DFT results

At the r2SCAN meta-GGA level, ordered Hf<sub>0.25</sub>Ti<sub>0.75</sub>Au (Fmm2, #42) shows a volume per atom of 17.5 Å³ per atom. According to r2SCAN meta-GGA, CTa<sub>2</sub>Zr (Cmmm, #65) has a volume per atom of 16.3 Å³ per atom.